Compound, Theory, Remark, Log10 of an upper bound on the high-pressure rate constant in s⁻¹ (200 °C), Log10 of an upper bound on the high-pressure rate constant in s⁻¹ (300 °C), Log10 of an upper bound on the high-pressure rate constant in s⁻¹ (400 °C)
gas-phase reaction TeCl(SH) → TeCl + SH, a collision-limit estimate on PBE0-D3(BJ), not checked against measurements; spin-orbit coupling is treated only roughly, -8.3, -4.0, -1.0
gas-phase reaction GeF2 → GeF + F, a collision-limit estimate on ωB97M(2)//PBE0-D3(BJ), not checked against measurements, -44.5, -33.9, -26.4